At the DFT (r2SCAN) level, a 2D form of Sb₆S₄Te₅ (remark: doubtful) shows a VBM depth below vacuum of 5.31 eV.
According to optPBE-vdW, In₃Ga₂Sb₅ (100) (I4̄m2) (t_film = 4.5 Å) has a VBM depth below vacuum of 4.87 eV.
According to hybrid DFT (HSE06), a slab model of the (101̄0) surface of LiLaAg₂P₂ (ca. 15 Å thick, in the ordered crystal's own setting) has a VBM depth below vacuum of 4.75 eV.
According to rev-vdW-DF2, SrHgPb (112̄0) (P6₃mc) (t_film = 10.0 Å) has a VBM depth below vacuum of 3.52 eV.
At the DFT (r2SCAN) level, tetragonal strontium tungstate (101) (t_film = 4.9 Å) shows a VBM depth below vacuum of 7.19 eV.
At the HSEsol level, KClF₂ (112̄0) (R3̄m) (t_film = 10.8 Å) shows a VBM depth below vacuum of 7.42 eV.
At the DFT (PBEsol) level, the (11-20) surface of InGaP2 (P3m1) (4.0 Å film) shows a VBM depth below vacuum of 5.70 eV.
According to HSE03, the (100) surface of AgCd2AlS4 (I-42m) (5.7 Å film) has a VBM depth below vacuum of 6.68 eV.
According to vdW-DF3-opt2, Mg₃WN₃ (001) (Cmcm) (t_film = 4.4 Å) has a VBM depth below vacuum of 3.21 eV.
According to HSEsol, S substituting for I (S_I) in a sheet of Ca₂MnI₆ (1 in every 24 substituted) has a VBM depth below vacuum of 7.05 eV.
According to hybrid DFT (HSE06), wurtzite-stannite Ag₂ZnGeS₄ (110) (t_film = 10.2 Å) has a VBM depth below vacuum of 6.20 eV.
At the HISS level, a slab model of the (010) surface of Tl₄InI₅ (around 10 angstroms thick, outermost indium swapped out for silver) shows a VBM depth below vacuum of 5.59 eV.
According to DFT (LDA), the (010) surface of HfSn2SiO8 (Immm) (9.8 Å film) has a VBM depth below vacuum of 6.86 eV.
At the hybrid DFT (HSE06) level, K₂NaCrH₆ (110) (Fm3̄m) (t_film = 5.7 Å) shows a VBM depth below vacuum of 5.61 eV.
According to DFT (r2SCAN), SrGeV₂O₈ (100) (C2/m) (t_film = 12.6 Å) has a VBM depth below vacuum of 6.64 eV.
At the DFT (PBEsol) level, the (100) surface of Cu2AlBS4 (I-4) (7.6 Å film) shows a VBM depth below vacuum of 5.61 eV.
According to rev-vdW-DF2, Pb₄GeTe₅ (110) (I4) (t_film = 14.2 Å) has a VBM depth below vacuum of 4.61 eV.
At the hybrid DFT (HSE06) level, the (010) surface of WTiO4 (P21212) (9.9 Å film) shows a VBM depth below vacuum of 5.64 eV.
At the hybrid DFT (HSE06) level, Pb₂CdTe₃ (001) (Immm) (t_film = 6.6 Å) shows a VBM depth below vacuum of 4.39 eV.
According to hybrid DFT (HSE06), ZnGaNO (010) (Pmc2₁) (t_film = 5.6 Å) has a VBM depth below vacuum of 6.53 eV.
According to DFT (PBEsol), Na₂AgAsS₄ (100) (I4̄) (t_film = 7.0 Å) has a VBM depth below vacuum of 5.81 eV.
At the HSE12 level, a 2D form of RhPoBr (C2/m) (1L) shows a VBM depth below vacuum of 6.09 eV.
At the DFT (r2SCAN) level, Cd₂ZnSeTe₂ (100) (I4̄m2) (t_film = 11.0 Å) shows a VBM depth below vacuum of 5.50 eV.
According to BEEF-vdW, Ca₂CdSb₂ (100) (Cmc2₁) (t_film = 9.2 Å) has a VBM depth below vacuum of 4.28 eV.
At the LAK level, LaSbP₂ (010) (Cm) (t_film = 15.9 Å) shows a VBM depth below vacuum of 4.46 eV.
At the DFT (PBEsol) level, a slab model of the (110) surface of Ba₂AuSb (about 12 Å thick, orientation given in the ordered crystal's axes, with bismuth in place of the outermost antimony) shows a VBM depth below vacuum of 3.07 eV.
At the mTASK level, a 2D form of hafnium disulfide (R3̄m) (2 ML) shows a VBM depth below vacuum of 6.82 eV.
According to HISS, the (100) surface of Ba2CrO3F (P4/nmm) (5.9 Å film) has a VBM depth below vacuum of 4.06 eV.
At the r2SCAN+rVV10 level, sodium chromate (100) (I4̄2m) (t_film = 11.0 Å) shows a VBM depth below vacuum of 6.77 eV.
According to DFT (r2SCAN), Hf₂FePtSb₂ (110) (I4̄2d) (t_film = 10.9 Å) has a VBM depth below vacuum of 4.08 eV.
According to HISS, MgCd₂S₂Se (100) (Imm2) (t_film = 6.2 Å) has a VBM depth below vacuum of 6.84 eV.
According to DFT (PBEsol), Ba₂MgS₂I₂ (100) (I4/mmm) (t_film = 5.0 Å) has a VBM depth below vacuum of 5.50 eV.